DFT results

compound  case  functional  remark  result
3C-SiC (F-43m) with In on 3.7% of the Si sites (1.8×10²¹ cm⁻³)  periodic array of neutral dopants, at the undoped r2SCAN lattice, no spin-orbit coupling  TASK on r2SCAN geometries  not checked against measurements; its carriers are neither clearly free nor bound; the valence band edge is ill-defined  theoretical mean in-gap impurity-band position ⟨EIB⟩ − E_VBM (majority spin) 0.08 eV; theoretical offset from the valence band maximum to the bottom of the majority-spin in-gap dopant band -0.11 eV; theoretical in-gap impurity band (IB) upper edge for majority spin (VBM = 0) 0.26 eV; occupation of the spin-up (majority) impurity band in the bandgap 96 %; In-projected weight of the in-gap impurity band (majority spin) 12 %; contribution of the atoms neighboring In to the majority-spin in-gap impurity band 32 %
InP:C (F-43m, [C] = 1.2×10²¹ cm⁻³, 6.25% of the In sublattice)  periodic array of neutral dopants, at the undoped r2SCAN+rVV10 lattice, site symmetry 3m, no spin-orbit coupling  r²SCAN  not checked against measurements; another form is close in energy, and other methods may prefer it  theoretical mean in-gap impurity-band position ⟨EIB⟩ − E_VBM (majority spin) 0.33 eV; theoretical offset from the valence band maximum to the bottom of the majority-spin in-gap dopant band 0.16 eV; theoretical in-gap impurity band (IB) upper edge for majority spin (VBM = 0) 0.44 eV; occupation of the spin-up (majority) impurity band in the bandgap 100 %; C-projected weight of the in-gap impurity band (majority spin) 24 %; contribution of the atoms neighboring C to the majority-spin in-gap impurity band 24 %
3C-SiC (space group F-43m) with 0.926% of the Si atoms replaced by In (4.5×10²⁰ cm⁻³)  neutral dopants on a regular lattice, r2SCAN cell of the dopant-free crystal, SOC off  r²SCAN  not checked against measurements; its carriers are neither clearly free nor bound; the valence band edge is ill-defined  theoretical mean in-gap impurity-band position ⟨EIB⟩ − E_VBM (majority spin) 0.06 eV; theoretical offset from the valence band maximum to the bottom of the majority-spin in-gap dopant band 0.03 eV; theoretical in-gap impurity band (IB) upper edge for majority spin (VBM = 0) 0.11 eV; occupation of the spin-up (majority) impurity band in the bandgap 73 %; In-projected weight of the in-gap impurity band (majority spin) 8 %; contribution of the atoms neighboring In to the majority-spin in-gap impurity band 20 %
β-Ga2O3 (C2/m) with substitutional W_Ga at a concentration of 1.6×10²¹ cm⁻³ (4.17% of Ga sites)  neutral impurity under periodic boundary conditions, site surrounded by 6 O, site-symmetry group m (Cs), cell held at the undoped r2SCAN lattice, without spin-orbit coupling  r²SCAN  not checked against measurements; dopant states pin the Fermi level, so the carrier count is an estimate  theoretical mean in-gap impurity-band position ⟨EIB⟩ − E_VBM (majority spin) 2.91 eV; theoretical offset from the valence band maximum to the bottom of the majority-spin in-gap dopant band 2.83 eV; theoretical in-gap impurity band (IB) upper edge for majority spin (VBM = 0) 2.95 eV; occupation of the spin-up (majority) impurity band in the bandgap 100 %; W-projected weight of the in-gap impurity band (majority spin) 79 %; contribution of the atoms neighboring W to the majority-spin in-gap impurity band 9 %
4H-SiC:B (P63mc, 1.56% of C sites, [B] = 7.6×10²⁰ cm⁻³)  periodic supercell, dopant charge state q = 0, k site next to 4 Si, undoped r2SCAN cell parameters, site point group 3m, SOC not included  LAK on r2SCAN geometries  not checked against measurements; another form is close in energy, and other methods may prefer it; its carriers are neither clearly free nor bound; the valence band edge is ill-defined  theoretical mean in-gap impurity-band position ⟨EIB⟩ − E_VBM (majority spin) 0.08 eV; theoretical offset from the valence band maximum to the bottom of the majority-spin in-gap dopant band -0.03 eV; theoretical in-gap impurity band (IB) upper edge for majority spin (VBM = 0) 0.21 eV; occupation of the spin-up (majority) impurity band in the bandgap 76 %; B-projected weight of the in-gap impurity band (majority spin) 14 %; contribution of the atoms neighboring B to the majority-spin in-gap impurity band 14 %